Simulation summary

1. NaLaSe4 in P4/nbm, temperature: 600, carriers: electrons, doping: 19: r2SCAN's bands with HSE06's correction to the gap (with spin-orbit coupling) computed band gap including spin-orbit coupling 1.45 eV
2. AsSe2 in P21, temperature: 600, carriers: holes, doping: 19: r2SCAN's bands with HSE06's correction to the gap (with spin-orbit coupling) computed band gap including spin-orbit coupling 1.34 eV
3. K5AgI4 in I4/mmm, temperature: 300, carriers: holes, doping: 19: DFT (r2SCAN) computed band gap including spin-orbit coupling 1.98 eV
4. Rb4NaNb5O15 in Pm: HSEsol computed band gap including spin-orbit coupling 3.40 eV, density 5.48 g/cm³, ΔE vs. competing phases 36 meV atom⁻¹
5. Sr4BiNTe in P4/nmm, temperature: 600, carriers: holes, doping: 19: r2SCAN's bands with HSE06's correction to the gap (with spin-orbit coupling) computed band gap including spin-orbit coupling 1.30 eV
6. GdAl22O34 in P-1: hybrid DFT (HSE06) computed band gap including spin-orbit coupling 1.41 eV
7. 1T-SnSe2 in P-3m1, temperature: 600, carriers: holes, doping: 19: r2SCAN's bands with HSE06+D3's correction to the gap (with spin-orbit coupling) computed band gap including spin-orbit coupling 1.08 eV [lab value: SnSe2 (CdI2 type, P-3m1): band gap = 1.03 eV (single crystal, 77 K, indirect, forbidden transitions, phonon energy ignored, optical absorption edge)]
8. ZnIn2SnP4 in I-4, temperature: 600, carriers: electrons, doping: 19: r2SCAN's bands with HSE06's correction to the gap (with spin-orbit coupling) computed band gap including spin-orbit coupling 1.49 eV
9. TiSn7O16 in Immm: hybrid DFT (HSE06) computed band gap including spin-orbit coupling 3.48 eV, density 6.65 g/cm³, ΔE vs. competing phases 17 meV atom⁻¹
10. Ta2Pd3Se8 in Pbam, temperature: 600, carriers: electrons, doping: 19: r2SCAN's bands with HSE06's correction to the gap (with spin-orbit coupling) computed band gap including spin-orbit coupling 1.13 eV
11. In4S3 in Pnnm, temperature: 600, carriers: holes, doping: 19: r2SCAN's bands with HSE06's correction to the gap (with spin-orbit coupling) computed band gap including spin-orbit coupling 1.03 eV
12. BaSr3Zr4O12 in P4/mmm: r2SCANh computed band gap including spin-orbit coupling 4.64 eV, density 5.55 g/cm³, ΔE vs. competing phases 37 meV atom⁻¹
13. La3SmCr4O12 in Pm: r2SCAN+U (remark: 4f levels left out) computed band gap including spin-orbit coupling 2.90 eV
14. RbSn in I41/acd, temperature: 600, carriers: holes, doping: 19: r2SCAN's bands with HSE06's correction to the gap (with spin-orbit coupling) computed band gap including spin-orbit coupling 1.23 eV
15. Th2Se5 in Pbcn, temperature: 600, carriers: holes, doping: 19: r2SCAN's bands with HSE06's correction to the gap (with spin-orbit coupling) computed band gap including spin-orbit coupling 1.28 eV
16. Sc2SeS2 in Immm, temperature: 600, carriers: electrons, doping: 19: r2SCAN's bands with HSE06's correction to the gap (with spin-orbit coupling) computed band gap including spin-orbit coupling 2.10 eV
17. ordered Sr0.2Ca0.8O in C2/m, temperature: 300, carriers: electrons, doping: 19: r2SCAN's bands with HSE06's correction to the gap (with spin-orbit coupling) computed band gap including spin-orbit coupling 5.15 eV
18. ScSb3Te6 in R-3m, temperature: 900, carriers: electrons, doping: 19: r2SCAN's bands with HSE06's correction to the gap (with spin-orbit coupling) computed band gap including spin-orbit coupling 0.90 eV
19. CdI2-type SiS2 in P-3m1, temperature: 600, carriers: holes, doping: 19: r2SCAN's bands with HSE06+D3's correction to the gap (with spin-orbit coupling) computed band gap including spin-orbit coupling 2.22 eV
20. Sn7GeO16 in Immm: hybrid DFT (HSE06) computed band gap including spin-orbit coupling 2.84 eV
21. CaCd7O8 in P-6m2: hybrid DFT (HSE06) computed band gap including spin-orbit coupling 1.34 eV, density 6.42 g/cm³, ΔE vs. competing phases 19 meV atom⁻¹
22. LaVN3 in P1, temperature: 900, carriers: electrons, doping: 19: r2SCAN's bands with HSE06's correction to the gap (with spin-orbit coupling) computed band gap including spin-orbit coupling 1.61 eV
23. K4NaNb5O15 in Pm: r2SCANh computed band gap including spin-orbit coupling 3.25 eV, density 4.59 g/cm³, ΔE vs. competing phases 6 meV atom⁻¹